Calculated properties

| compound | system | functional | remark | a_iso(¹¹⁹Sn) [MHz] | anisotropic part (A∥ − a)/2 of the ¹¹⁹Sn hyperfine interaction [MHz] |
|---|---|---|---|---|---|
| rutile SnO2 | indium dopant on a tin site, charge 0, spin 1/2, about Cs symmetry, nucleus: Sn with 6 O at 2.04 to 2.07 Å, 4.74 Å from the atom with the most spin | r²SCAN on HSE06 geometries | the isotropic part lacks core polarization | 22.3 | 0.43 |